Simulation summary

According to r2SCAN+D3(BJ)+SOC, Hf5Rh4Zn (P4/mmm) has a density of states N(E) averaged over approximately EF ± 0.4 eV of 0.695 states/eV per atom.
At the PBEsol+DMFT level, a Nb dopant on a Ta site in TaSnPtS6 (P1) (site fraction 1/4) shows a long-time d-shell moment in the paramagnet (maximum over sites) of 0.192 Bohr magnetons and a highest instantaneous on-site magnetic moment of the d electrons of 1.639 Bohr magnetons.
According to PBEsol+D3, CsZn2BO3Cl2 (R32) has a calculated band-gap energy of 4.2 eV.
According to DFT (PBEsol), IrInO4 (P21/c) has an atomic volume of 12 A^3/atom.
At the r2SCAN meta-GGA level, the NpS(001) surface (Fm-3m) (thickness t = 8.1 Å) shows a surface energy per unit area of 0.5 J/m^2.
According to DFT (PBEsol), a Zn dopant on a Co site in D019 MoCo3 (P63/mmc) (site fraction 1/18) has a density of states N(E) averaged over approximately EF ± 0.4 eV of 0.926 states/eV per atom, a spin polarization ratio near the Fermi energy of -0.71 %, a net spin magnetization integrated over the cell of 2.26 Bohr magnetons and a maximum local spin moment of 0.348 Bohr magnetons.
According to r2SCAN meta-GGA, a Cd dopant on an In site in MgIn2Bi (P4/mmm) (site fraction 1/16) (remark: doubtful) has a density of states N(E) averaged over approximately EF ± 0.4 eV of 0.410 states/eV per atom.
At the GAM level, a neutral Ge vacancy (6-fold site) in IrPtGe2 (P21/m) (32-atom cell) shows a density of states N(E) averaged over approximately EF ± 0.4 eV of 0.325 states/eV per atom.
According to r2SCAN meta-GGA, a neutral Zr vacancy in HfZr2Zn3 (P4/mmm) (supercell of 24 atoms) has a density of states N(E) averaged over approximately EF ± 0.4 eV of 0.676 states/eV per atom.
According to HSE06 hybrid DFT, a (10-10)-oriented slab of Sc3Pt2 (t ≈ 12 Å, outermost Pt atoms replaced with Ni) has a calculated band-gap energy of 0.0 eV.
At the HSE06 hybrid DFT level, the YHfP2(11-20) surface (R-3m) (thickness t = 5.7 Å) shows a density of states N(E) averaged over approximately EF ± 0.2 eV of 0.277 states/eV per atom.
According to SevenNet-l3i5 (machine-learned potential), a neutral Zr vacancy in Zr2IrCo (R-3m) (32-atom cell, from the pure elements) has a ΔEf of 2.0 eV.